r²SCAN gives La4RuIr (Cmmm) an interband ε2 (3 eV) of 13 and an interband ε2 (5 eV) of 6.7.

r²SCAN predicts that MnIr7 (Fm-3m) has an interband ε2 (0.5 eV) of 192, an interband ε2 (0.75 eV) of 91, an interband ε2 (1 eV) of 57, an interband ε2 (1.25 eV) of 44, an interband ε2 (1.5 eV) of 43 and an interband ε2 (2 eV) of 30.

r²SCAN+U predicts that CoPtO2 delafossite has an interband ε2 (0.5 eV) of 12, an interband ε2 (0.75 eV) of 12, an interband ε2 (1 eV) of 8.3, an interband ε2 (1.25 eV) of 6.9, an interband ε2 (1.5 eV) of 5.9 and an interband ε2 (2 eV) of 4.2.

r²SCAN gives Sc4Mg3Ag (P4/mmm) an interband ε2 (0.5 eV) of 41, an interband ε2 (0.75 eV) of 25, an interband ε2 (1 eV) of 18, an interband ε2 (1.25 eV) of 18, an interband ε2 (1.5 eV) of 19 and an interband ε2 (2 eV) of 16.

r²SCAN predicts that Ag2Ga6Al (R3) has an interband ε2 (0.5 eV) of 175, an interband ε2 (0.75 eV) of 128, an interband ε2 (1 eV) of 80, an interband ε2 (1.25 eV) of 66, an interband ε2 (1.5 eV) of 49 and an interband ε2 (2 eV) of 27.

r²SCAN predicts that SrPd2In (Pmma) has an interband ε2 (0.5 eV) of 32, an interband ε2 (0.75 eV) of 37, an interband ε2 (1 eV) of 31, an interband ε2 (1.25 eV) of 25, an interband ε2 (1.5 eV) of 22 and an interband ε2 (2 eV) of 14.

r²SCAN+rVV10 predicts that La3RuI3 (P2_1/m) has an interband ε2 (0.5 eV) of 14, an interband ε2 (0.75 eV) of 6.6, an interband ε2 (1 eV) of 9.9, an interband ε2 (1.25 eV) of 6.3, an interband ε2 (1.5 eV) of 4.6 and an interband ε2 (2 eV) of 4.4.

r²SCAN predicts that CsOsIrP2 (I-4m2) has an interband ε2 (0.5 eV) of 2.9, an interband ε2 (0.75 eV) of 1.4, an interband ε2 (1 eV) of 3.2, an interband ε2 (1.25 eV) of 4.4, an interband ε2 (1.5 eV) of 5.0 and an interband ε2 (2 eV) of 9.5.

r²SCAN gives Li4NiCuGa2 (P-4m2) an interband ε2 (3 eV) of 4.1 and an interband ε2 (5 eV) of 5.9.

r²SCAN predicts that SrTiPd2 (P4/mmm) has an interband ε2 (3 eV) of 7.8 and an interband ε2 (5 eV) of 7.0.

r²SCAN+rVV10 predicts that Ba4SnTeI2 (P2/m) has an interband ε2 (0.5 eV) of 3.9, an interband ε2 (0.75 eV) of 4.3, an interband ε2 (1 eV) of 5.1, an interband ε2 (1.25 eV) of 4.3, an interband ε2 (1.5 eV) of 4.1 and an interband ε2 (2 eV) of 4.3.

r²SCAN predicts that AuSb2As (Pmm2) has an interband ε2 (0.5 eV) of 51, an interband ε2 (0.75 eV) of 87, an interband ε2 (1 eV) of 74, an interband ε2 (1.25 eV) of 40, an interband ε2 (1.5 eV) of 40 and an interband ε2 (2 eV) of 37.

r²SCAN gives LaPd6Au6 (Immm) an interband ε2 (0.5 eV) of 97, an interband ε2 (0.75 eV) of 49, an interband ε2 (1 eV) of 30, an interband ε2 (1.25 eV) of 24, an interband ε2 (1.5 eV) of 19 and an interband ε2 (2 eV) of 16.

r²SCAN gives Mg2In5Ga (Cmcm) an interband ε2 (3 eV) of 6.0 and an interband ε2 (5 eV) of 1.2.

r²SCAN gives PdCu5Au2 (I4/mmm) an interband ε2 (3 eV) of 7.9 and an interband ε2 (5 eV) of 4.8.

r²SCAN gives La4Ga3 (R-3m) an interband ε2 (0.5 eV) of 68, an interband ε2 (0.75 eV) of 41, an interband ε2 (1 eV) of 41, an interband ε2 (1.25 eV) of 35, an interband ε2 (1.5 eV) of 27 and an interband ε2 (2 eV) of 20.